DFT results

* Ta2B in Cmcm, (001) surface: r2SCAN meta-GGA E_vac − E_F 3.70 eV
* CaNi₂As₂ in I4/mmm, (103) face, treated as non-magnetic: r2SCAN+rVV10 E_vac − E_F 4.08 eV
* IrZn in Pm-3m, (210) surface: r2SCAN meta-GGA E_vac − E_F 4.72 eV
* SrAuIn in Pnma, (210) face: r2SCAN+rVV10 E_vac − E_F 3.18 eV
* protactinium in I4/mmm, (110) face: r2SCAN meta-GGA E_vac − E_F 3.54 eV
* BaPd₂Ge₂ in I4/mmm, (101) face: r2SCAN meta-GGA E_vac − E_F 4.12 eV
* BaPt3Al4 in P4/mmm, (001) surface: r2SCAN meta-GGA E_vac − E_F 1.59 eV
* MgGa in I4₁/a, (100) face, alternative slab cut: r2SCAN meta-GGA E_vac − E_F 4.11 eV
* Pt₂Zn in I4/mmm, (101) face: DFT (PBE) E_vac − E_F 4.90 eV
* BaLuPt in P4/nmm, (001) surface: r2SCAN+rVV10 E_vac − E_F 2.21 eV
* RaNiPdSi₂ in Pbcm, (001) face, treated as non-magnetic: r2SCAN+rVV10 E_vac − E_F 1.67 eV
* CuRhSnS₄ in Imma, (101) face: r2SCAN meta-GGA E_vac − E_F 5.22 eV